compound; system; functional; remark; activation energy E_a measured from the adsorbed state [eV]; transition-state energy relative to the separated reactants [eV]; reverse activation energy [eV]
bare AlN (112̄0) surface; "reaction B(C2H5)3(g) → B(C2H5)2* + C2H5* (dissociative adsorption; B(C2H5)2 goes to the N atom and C2H5 to the Al atom) at two bonded surface atoms (bare Al and bare N), 1.07 nm² cell"; HSE06-D3(BJ)//r2SCAN+rVV10; r2SCAN+rVV10 missed its lab check on barriers; 0.58; -1.92; 0.43